DFT results

| Crystal | Functional | Remark | Thermochemical threshold energy at 0 K [eV] |
|---|---|---|---|
| ionizing collision of an electron with a free CClI molecule producing CI + Cl⁺ + 2e | r2SCAN-D4//ωB97X-D3(BJ) | - | 16.47 |
| the gas-phase ion-pair formation e⁻ + SeO → Se⁺ + O⁻ + e⁻ | CCSD(T)//ωB97X-D3(BJ) | not checked against measurements | 12.49 |